Calculated properties

crystal & symmetry & case & theory & remark & magnetization M [μ_B/atom] \\
\hline
Au1 Fe1 Ni2 & No. 166 & biaxial ε∥ = +1.5%, (0001) plane & DFT-r2SCAN & - & 1.1 \\
trimanganese dinitride (Mn3N2) & No. 139 & uniaxially strained by +3% along [001] & rMS-RPBEl & not the ground state & 1.5 \\
cobalt metaborate (CoB2O4) & No. 15 & moments aligned in the same direction & DFT (LDA) & - & 0.4 \\
O2 Pb1 V1 & No. 166 & ↑↑↓↓ & DFT-PBEsol & - & 0.0 \\
Fe1 S3 U1 & No. 63 & ε = +2.4% along [001], all other strain components zero & PBEsol+SOC & - & 0.4 \\
C4 Cr2 Nb1 Ta1 & No. 10 & - & DFT-r2SCAN & - & 0.6 \\
Cr4AgHgSe8 & F-43m & spins tetrahedral & DFT-r2SCAN & - & 0.0 \\
Co2O3 & Cmcm & - & DFT (LDA) & not the ground state & 0.6 \\